DFT results

We ran RPA, on RPBE's structures on the (001) surface of WSi (P4/nmm) (sites: 1) and found that its H adsorption energy (RPA) is -0.47 eV, its OH adsorption energy (RPA) is -1.18 eV and its RPA adsorption energy of H relative to that of OH is 0.72 eV.

When a (100)-oriented rock-salt TaC surface (sites: 1) is calculated with RPA, on RPBE's structures, the H adsorption energy (RPA) is 0.08 eV, the OH adsorption energy (RPA) is -0.85 eV and the RPA adsorption energy of H relative to that of OH is 0.93 eV.

We ran RPA, on RPBE's structures on a (0001)-oriented LaIr3Ge2 surface (#191) (sites: 1) and found that its H adsorption energy (RPA) is -0.66 eV.

When a (001)-oriented TaNiSi surface (#62) (sites: 1) is calculated with RPA, on RPBE's structures, the H adsorption energy (RPA) is -0.89 eV.

We ran RPA, on RPBE's structures on a (001)-oriented ScRuSn surface (#139) (sites: 1) and found that its H adsorption energy (RPA) is 0.34 eV, its CO adsorption energy (RPA) is -0.53 eV and its RPA adsorption energy of H relative to that of CO is 0.86 eV.

We ran RPA, on RPBE's structures on the (111) surface of CoPd3 (Pm-3m) and found that its H adsorption energy (RPA) is -0.29 eV.

When a (10-10)-oriented Au2CdBi surface (#187) (sites: 1) is calculated with RPA, on RPBE's structures, the H adsorption energy (RPA) is 0.38 eV.

We ran RPA, on RPBE's structures on the (001) surface of CaZr2Ir2 (I4/mmm) (sites: 1) and found that its H adsorption energy (RPA) is -0.53 eV.